Simulation summary

In3Al3PAs5 in Pmm2, neutral As vacancy (site 3 of 5), 24-atom simulation cell
functional: PBE+D3
theoretical width of the largest electronic gap close to E_F: 0.492 eV
theoretical electronic gap between occupied and empty levels: 0.000 eV

Hf2ZrSe4Te2 in C2/m, sheet, 1 layer
functional: r2SCAN+rVV10
E_vac − E_CBM: 4.97 eV

InAlO3 in R32, neutral F interstitial, 40-atom simulation cell
functional: GGA-PBE
maximum atomic displacement in the host lattice: 0.782 Å

ScAlN2, (11-20) surface slab, approximately 9 Å thick, {110} in cubic notation
functional: r²SCAN
E_vac − E_VBM: 3.93 eV

Cd2Zn5STe6 in R3m
functional: GGA-PBE
formation energy from the elements: -0.45 eV per atom

hexagonal lithium phosphide, (10-10) slab, film 3.6 angstroms in thickness
functional: HSE
theoretical min. direct gap: 1.482 eV

Ba4SnPb3S8 in P1
functional: HSEsol
remark: doubtful: it includes the strain energy of another functional's geometry
ΔE_mix vs. P21/c BaSnS2 and P21/c BaPbS2: 0.474 meV atom⁻¹

ScInN2 in P4/mmm, (110) slab, film 9.1 angstroms in thickness
functional: GGA-PBEsol
mean nearest-neighbour (NN) spacing: 2.211 Å
film thickness t from the outermost nuclear positions: 6.929 Å
shortest interatomic distance: 2.140 Å

Li2HOI in Pnma
functional: HSE06@PBE
theoretical min. direct gap: 5.470 eV

WC-type niobium nitride, (11-20) slab, film 7.3 angstroms in thickness
functional: GGA-PBE
work function: 4.05 eV
observed: NbN (phase not stated): work function = 3.92 eV

Al2AsSb in P3m1, (11-20) surface, 4.2 Å film
functional: GGA-PBEsol
surface energy: 0.54 J/m^2

germanium-III, (001) slab, hydrogen-terminated film, 7.0 Å thick
functional: GGA-PBEsol
theoretical VBM–CBM gap: 1.49 eV

TiSn3S4Se4 in C2/m
functional: TPSS
remark: doubtful: it includes the strain energy of another functional's geometry
formation energy from the elements: -0.59 eV per atom

GaAlN2, (11-20) surface slab, roughly 8 Å in thickness, outermost Al sites occupied by Sc
functional: DFT-LDA
E_vac − E_CBM: 2.68 eV

Mn2OS in R-3m, neutral Mn vacancy, 28-atom simulation cell
functional: GGA-PBEsol
remark: not the ground state
DOS within ~0.4 eV of E_F: 0.545 states/eV per atom
degree of spin polarisation around E_F: -3.07 %
total spin moment per cell: 52.68 μB
largest local magnetic moment (spin contribution): 3.870 μB

Re3MoSb2S4 in Pm
functional: SCAN
DOS within ~0.4 eV of E_F: 0.386 states/eV per atom